| Crystal | System | Functional | Remark | Result |
|---|---|---|---|---|
| 6-atom indium nucleus on the graphene surface | most stable of the structures adsorbed flat | r2SCAN+rVV10 | - | shortest In-In distance within the cluster 2.82 Å; shortest distance to a surface C atom 3.55 Å; net Bader charge on the cluster 0.19 e; net Hirshfeld spin moment on the cluster 0.0 μB; adhesion energy against the free cluster frozen in this shape (positive if bound) 0.98 eV |
| a 3-atom In cluster on bare tetragonal W2N(001), of the β-Mo2N type | lowest heaped or upright form | DFT-PBEsol | the surface is metastable, as it has a lower form | shortest In-In distance within the cluster 2.84 Å; shortest distance to a surface W atom 2.83 Å; net Bader charge on the cluster -0.05 e; net Hirshfeld spin moment on the cluster 0.0 μB; adhesion energy against the free cluster frozen in this shape (positive if bound) 6.39 eV |
| 5-atom In nanocluster on Ru(0001) with O occupying 25% of the hcp hollows in a (2×2) superstructure | most stable 3D or vertical isomer | r2SCAN+rVV10 | the slab's magnetism may be an artefact | shortest In-In distance within the cluster 3.01 Å; shortest distance to a surface O atom 2.63 Å; net Bader charge on the cluster 1.57 e; net Hirshfeld spin moment on the cluster 0.0 μB; adhesion energy against the free cluster frozen in this shape (positive if bound) 9.29 eV |
| In cluster with 4 atoms on a free-standing MoS2 single layer containing V_S at one in 16 top S sites | most stable 3D or vertical isomer | r2SCAN+rVV10 | - | shortest In-In distance within the cluster 2.95 Å; shortest distance to a surface S atom 2.77 Å; net Bader charge on the cluster 1.59 e; net Hirshfeld spin moment on the cluster 0.0 μB; adhesion energy against the free cluster frozen in this shape (positive if bound) 4.50 eV |
| a 5-atom In cluster on monolayer h-BN | lowest heaped or upright form | r2SCAN+rVV10 | - | shortest In-In distance within the cluster 2.83 Å; shortest distance to a surface N atom 3.34 Å; net Bader charge on the cluster 0.10 e; net Hirshfeld spin moment on the cluster 0.9 μB; adhesion energy against the free cluster frozen in this shape (positive if bound) 0.79 eV |
| 3-atom In cluster supported on α-cristobalite SiO2(101) with a single-silanol density of 4.9 nm⁻² | most stable 3D or vertical isomer | r2SCAN+rVV10 | - | shortest In-In distance within the cluster 2.85 Å; shortest distance to a surface O atom 2.58 Å; net Bader charge on the cluster 0.16 e; net Hirshfeld spin moment on the cluster 0.9 μB; adhesion energy against the free cluster frozen in this shape (positive if bound) 0.66 eV |
| a 3-atom In cluster on bare α-Al2O3(0001) | lowest heaped or upright form | r2SCAN+rVV10 | the heaped form may be barely stable, or a saddle | shortest In-In distance within the cluster 2.91 Å; shortest distance to a surface O atom 2.29 Å; net Bader charge on the cluster 0.43 e; net Hirshfeld spin moment on the cluster 0.9 μB; adhesion energy against the free cluster frozen in this shape (positive if bound) 2.05 eV |
| In_5 on clean monoclinic HfO2(-111) | most stable of the structures adsorbed flat | r2SCAN+rVV10 | the flat form isn't level | shortest In-In distance within the cluster 2.99 Å; shortest distance to a surface O atom 2.28 Å; net Bader charge on the cluster 0.75 e; net Hirshfeld spin moment on the cluster 0.7 μB; adhesion energy against the free cluster frozen in this shape (positive if bound) 3.86 eV |
| a 3-atom In cluster on Al(111) | lowest heaped or upright form | r2SCAN+rVV10 | - | shortest In-In distance within the cluster 2.99 Å; shortest distance to a surface Al atom 2.83 Å; net Hirshfeld spin moment on the cluster 0.0 μB; adhesion energy against the free cluster frozen in this shape (positive if bound) 3.82 eV |